Calculated properties

[r²SCAN] tetragonal NiCu4 in I4/mmm, No. 139, (101) face, 5.0 Å slab: average distance from each atom to its closest neighbor = 2.399 Å, geometric slab thickness excluding atomic radii = 4.437 Å, shortest interatomic contact = 2.343 Å
[LDA] cubic KAg3ZrS4 in P-43m, No. 215: atomic volume = 25 Å³ per atom
[PBEsol] monoclinic Rb2Te5 in C2/m, No. 12, (110) face, 6.7 Å slab: ionization potential = 3.9 eV
[r2SCAN+rVV10] monoclinic Y3Pt2Ni in P21/m, No. 11, (010) face, 8.7 Å slab (remark: doubtful: it includes the strain energy of another functional's geometry): surface energy γ = 1.6 J/m^2